{"compound": "orthorhombic AuSrSi3", "space_group": "No. 42", "method": "PBEsol", "volume per atom [Å³ per atom]": 19}
{"compound": "hexagonal ZrTaN2", "space_group": "No. 189", "system": "using the TaNbN2 cell parameters", "method": "PBEsol", "phonon resistivity ρph perpendicular to c at room temperature [μΩ cm]": 14.17, "e-ph resistivity at room temperature (I ∥ c) [μΩ cm]": 27.23, "λep": 0.349, "electronic mean free path ℓ at room temperature [nm]": 6.888}
{"compound": "tetragonal Al5HfTaTi", "space_group": "No. 123", "method": "HSE06", "stiffness matrix element C33 [GPa]": 234.9, "stiffness matrix element C44 [GPa]": 101.7, "Poisson's ratio (Hill)": 0.214, "longitudinal sound speed in the polycrystalline material [km s⁻¹]": 5.959, "shear sound speed (polycrystalline) [km s⁻¹]": 3.595, "Debye temperature from elastic wave velocities [K]": 463.4}
{"compound": "tetragonal In2Nb", "space_group": "No. 123", "method": "HSEsol", "volume per atom [Å³ per atom]": 21}